Calculated properties

| Compound | Space group | System | Method | Remark | κ_lat(200 K) [W/m·K] | κ_lat(400 K) [W/m·K] | κ_lat(600 K) [W/m·K] |
|---|---|---|---|---|---|---|---|
| 3C-SiC | F-43m, #216 | substitutional bismuth impurity at the silicon site, charge +1, no free-carrier scattering, 1e20 defects/cm³ | r²SCAN + T-matrix and Boltzmann transport | this method missed its lab check on dopants that give free carriers; the defect's scattering is probably a little low | 202 | 145 | 110 |